DFT results

compound	system	method	remark	result
amorphous oxide with a metal composition of In:Ga:Zn = 3:1:2	O atom (bonded to 2 In, 1 Ga and 1 Zn; 3.45 Å from the defect) at an O vacancy holding one H (charge +1; as H on metal; the missing O was bonded to 3 In; nearest metals In at 2.0 Å, In at 2.3 Å, In at 2.5 Å, Zn at 3.6 Å and In at 3.7 Å)	HSE06 on r²SCAN geometries	such values missed their lab check; a learned potential made the glass	nuclear quadrupole coupling constant C_Q of ¹⁷O -4.21 MHz
amorphous indium zinc oxide with an atomic In:Zn ratio of 1:3	O atom (bonded to 1 In and 3 Zn; 2.82 Å from the defect) at interstitial H (charge -1; as a hydroxyl; nearest metals In at 2.4 Å, Zn at 2.5 Å, Zn at 2.6 Å, Zn at 2.8 Å and Zn at 2.9 Å)	LAK on r²SCAN geometries	such values missed their lab check; a learned potential made the glass; it may ionize in a larger cell; metals trap two of the electrons, and in HSE06 such forms are almost never as stable as charge +1; includes a lasting rearrangement of the glass	nuclear quadrupole coupling constant C_Q of ¹⁷O 1.21 MHz
Si vacancy with added 2 H near the interface of SiO2 on the polar faces of 4H-SiC	3.2 Å inside 4H-SiC from interface 1, SiO2/4H-SiC on the (0001) Si face	HISS	one site in one model; the defect moves or rebonds away from this site; not checked against measurements	passivation energy (negative if exothermic) relative to molecular H2, for E_F at the 4H-SiC mid-gap -3.69 eV
acid dissociation [Au(OH)(H2O)3]²⁺ ⇌ [Au(OH)2(H2O)2]⁺ + H⁺ in water	-	r²SCAN-D4/SMD//B3LYP-D4 with 12 explicit outer waters	the same calculation in ωB97M-V/SMD missed its lab check; the method's mean absolute error on like measurements is 2.6 log units	pKa value at 25 °C -3.2
amorphous SiO2 film surface with an areal OH density of 4.1/nm²	ZrCl4 adsorbed on a full inhibitor layer of (dimethylamino)trimethylsilane (bound by SiMe3(NMe2) + H* → SiC3H9* + C2H7N; 2.8 per nm²), cell footprint 1.45 nm², gas pressure set to 10 Pa	transition-state theory on r²SCAN+rVV10	not checked against measurements; one patch of a glass that a learned potential made; the slab has a lower form; with estimated vibrations	log10(equilibrium coverage) of the molecularly adsorbed species at 250 °C, as a fraction of sites and with reactions neglected -7.9
the gas-phase dissociative electron attachment e⁻ + Mo(EtCp)2H2 → Mo(EtCp)2H + H⁻	-	ωB97M-V//ωB97X-D3(BJ)	not checked against measurements	thermochemical threshold E_th(0 K) 2.00 eV
single Cs atom adsorbed on a suspended 2H-WS2 monolayer	-	r²SCAN+rVV10	a further charge may be stable	most stable charge state for E_F at midgap 1 e
Al(110) slab, initially bare, with Br surface coverage of 13.3 atoms per square nanometre	0.90 nm^2 surface supercell	r²SCAN+rVV10	a rebuilt layer, which a real surface needn't reach; from a provisional projection	mean Br-Al ICOHP for added Br bonded to 1 Al -6.65 eV; average Br–Al ICOBI of added Br atoms coordinated to 1 Al 0.95
gas-phase reaction WBr6 + H2 → WHBr5 + HBr	-	transition-state theory on r²SCAN-D4//ωB97M-V	not checked against measurements	log10(k_obs/s⁻¹) under pseudo-first-order conditions, 100 Pa co-reactant, 200 °C -7.5; log10(k_obs/s⁻¹) under pseudo-first-order conditions, 100 Pa co-reactant, 300 °C -5.4; log10(k_obs/s⁻¹) under pseudo-first-order conditions, 100 Pa co-reactant, 400 °C -4.0
amorphous InGaZnO4 of low density (5.53 g/cm³)	O atom (bonded to 1 In and 2 Ga; 3.87 Å from the defect) at interstitial H (charge -1; as H on metal; nearest metals Ga at 1.7 Å, Ga at 2.0 Å, Zn at 2.9 Å, Ga at 2.9 Å and Ga at 3.4 Å)	LAK on r²SCAN geometries	such values missed their lab check; a learned potential made the glass; usually not the lowest form at this charge; includes a lasting rearrangement of the glass; the sign means little, as η is near 1	nuclear quadrupole coupling constant C_Q of ¹⁷O -3.47 MHz
α-gallium nitride	(P_N–Ga_i) defect complex, charge +1, atom: Ga with 2 N at 1.90 to 2.18 Å, 4 Ga at 2.24 to 2.62 Å and 1 P at 2.32 Å, part of the defect	r²SCAN	-	ground-state Bader charge of Ga 0.70 e; Δq_Bader(Ga) relative to the pristine bulk -0.91 e
MoO(OH)N* → MoO2N* + H* on the Mo/N-terminated β-Mo2N(001) surface	-	rev-vdW-DF2	this method puts whole depositions too far uphill	reaction energy relative to isolated adsorbed species, without coadsorbate interactions -0.40 eV
wurtzite-type AlN substituted with beryllium on 6.25% of the cation sites and compensating nitrogen vacancies on 2.08% of the nitrogen sites	unstressed single-domain crystal, disorder represented by a single Al45Be3N47 quasirandom cell	r²SCAN+rVV10	this method missed its lab check	d33 5.6 pm/V; d31 -2.2 pm/V; d15 -2.4 pm/V; clamped-film piezoelectric coefficient d33,f along c 4.29 pm/V
clean Ru(0001)	reacted SiI4 (split into Si (on Ru) and 4 × I (on Ru)), areal coverage of 0.99 per square nanometer	r²SCAN on r²SCAN+rVV10 geometries	other products may be lower	work function of the adsorbate-covered surface 4.25 eV
amorphous oxide with a metal composition of In:Ga:Zn = 5:1:6	O atom (bonded to 1 In and 3 Zn; 3.27 Å from the defect) at interstitial H (charge +1; as a hydroxyl; nearest metals Zn at 2.4 Å, Zn at 2.4 Å, In at 2.5 Å, Zn at 2.8 Å and In at 2.9 Å)	LAK on r²SCAN geometries	such values missed their lab check; a learned potential made the glass	nuclear quadrupole coupling constant C_Q of ¹⁷O -2.51 MHz
organosilicate glass (SiCOH) with CH3/Si = 1/3 (Si30C10O55H30 model)	reaction Si-O + NH3 → Si-NH2 + H-O of one molecule with one Si-O bond, transition state for attack on a representative 1.6 Å Si–O bond, attacked Si coordinated by 4 O, leaving O by 2 Si at 153° to that bond	r²SCAN+rVV10	the glass is a bond-switching model	distance between the attacked Si and the leaving O 2.37 Å; distance between the attacked Si and the N of the molecule 1.82 Å; interatomic distance between the reacting molecule's N and the migrating H 1.04 Å; distance between the leaving O and the transferred H 1.70 Å
gas-phase formation of GeHCl3 and Al(CH3)2Cl from GeCl4 and AlH(CH3)2 via ligand exchange	-	collision theory for hard spheres 5 Å across	not checked against measurements; no saddle was found, and the real rate may be far lower	upper bound on log10(k_∞/cm³ molecule⁻¹ s⁻¹) at 100 °C -9.5; upper bound on log10(k_∞/cm³ molecule⁻¹ s⁻¹) at 200 °C -9.4; upper bound on log10(k_∞/cm³ molecule⁻¹ s⁻¹) at 300 °C -9.4; upper bound on log10(k_∞/cm³ molecule⁻¹ s⁻¹) at 400 °C -9.4
diamond-cubic germanium	Y_Ge, most favourable atomic arrangement for each defect charge	HSE06	-	charge-state -1 relaxation volume, Fermi level pinned to the valence band edge 10.9 Å3; relaxation volume in charge state -1 with the Fermi level at the conduction band minimum 2.8 Å3; biaxial strain coefficient of the formation energy ((001) plane, tensile strain positive) in charge state -1, Fermi energy at the valence-band maximum -64 meV/%; strain derivative of the defect formation energy for uniaxial stress along [110] (tensile strain positive), charge state -1, E_F at the VBM, minimum over defect orientations -57 meV/%; max ∂E_form/∂ε for [110] uniaxial stress, tension positive, maximum taken over orientations, charge state q = -1, ε_F = VBM -6 meV/%
bixbyite indium oxide	Mg_In, charge 0, spin 1/2, on the In site with 6 O at a mean 2.19 Å, about C2 symmetry, nucleus: In with 5 O at 2.12 to 2.21 Å, 2.51 Å from the atom with the most spin, mean of 2 alike	PBEsol on HSE06 geometries	a lower, rearranged state exists	indium-115 quadrupole coupling constant eQV_zz/h -109 MHz; local spin population from Voronoi analysis 0.002 electrons
polar orthorhombic (Pca21) ZrO2 with Ca on 6.25% of the cation sites and W on 6.25% of the cation sites	stress-free, one quasi-random Zr28Ca2W2O64 cell, single domain, axis 1 the long one and 3 along the polarization as counted from fluorite	HSE06	not checked against measurements	elastic tensor component C11 277 GPa; elastic tensor component C22 365 GPa; elastic tensor component C33 365 GPa; elastic tensor component C23 116 GPa; elastic tensor component C13 75 GPa; elastic tensor component C12 100 GPa
OH-terminated bixbyite Y2O3(111) with a bridging OH density of 3.1 nm⁻²	surface Y atom (bonded to 6 O, and to Cl of the adsorbate; 1.2 Å below the adsorbate-free surface's top heavy atom) beside the adsorbed product of the step O-H* + HfCl4 → O-HfCl3* + HCl, areal coverage of 0.52 per square nanometer	r²SCAN ΔSCF on r²SCAN+rVV10 geometries	its lab check passed, but had no case like this; its calibration, in a metal, may not carry over; the product may have lower forms; less sure for a transition metal in a compound	Y 3d5/2 binding energy (referenced to the vacuum level of the adsorbate-free surface, calibrated to one measured line) 160.67 eV
the reaction AlH3Cl* → AlH3* + Cl* on Al/Sc-terminated Al3Sc(111)	-	rev-vdW-DF2	this method missed its lab check	transition-state energy relative to the adsorbed reactant 0.25 eV
F⁻ coordination to aqueous [SnF2(H2O)] forming [SnF3]⁻ with loss of H2O	-	DLPNO-CCSD(T)/CBS//B3LYP-D4 plus ωB97M-V/SMD solvation with no outer waters	the same calculation in ωB97M-V/SMD missed its lab check; the method's mean absolute error on like measurements is 9.5 log units	base-10 logarithm of the binding constant K at 25 °C 17.8
phosphorus–sulfur neutral-atom pair in isolation	pair energy minus the sum of the isolated-atom energies, lowest state found	scalar-relativistic ωB97M-V	not checked against measurements	interaction energy at a separation of 1.5 Å 0.410 eV; interaction energy at a separation of 1.6 Å -2.352 eV; interaction energy at a separation of 1.8 Å -4.513 eV